Computed values

formula	system	functional	remark	lowest-formation-energy charge state across the whole amorphous InGa3Zn2O8 band gap [e]
interstitial H near the interface of amorphous HfO2 on amorphous InGa3Zn2O8	6.3 Å into the amorphous InGa3Zn2O8 from interface 1, bonded to 1 O at charge +1, bonded to 1 Ga + 1 Zn at charge -1	HISS	one site in one model; shallow levels aren't counted; includes a wider rearrangement of the stack	1